DFT results

We ran r2SCAN on MoCr<sub>2</sub>Ga (P4<sub>2</sub>/mmc, No. 131) and found that its intensity reflection coefficient at 450 nm is 52 %, its intensity reflection coefficient at 550 nm is 54 %, its intensity reflection coefficient at 633 nm is 53 % and its intensity reflection coefficient at 650 nm is 53 %.

When FeNi4Pt (Cmmm) is calculated with r2SCAN, the net magnetization is 1.1 μB per atom.

We ran r2SCAN on YScCu2Sn2 (P3m1) and found that its shear modulus is 59.4 GPa, its elastic modulus is 146 GPa, its Poisson's ratio ν is 0.22, its crystal density is 6.80 g cm⁻³, its bulk modulus under hydrostatic loading is 86.9 GPa and its universal anisotropy is 0.12.

When Y6Zn5Ge (Cmmm) is calculated with r2SCAN, the imaginary part of the interband dielectric function at 0.5 eV is 33, the imaginary part of the interband dielectric function at 0.75 eV is 13, the imaginary part of the interband dielectric function at 1 eV is 14, the imaginary part of the interband dielectric function at 1.25 eV is 23, the imaginary part of the interband dielectric function at 1.5 eV is 27 and the imaginary part of the interband dielectric function at 2 eV is 22.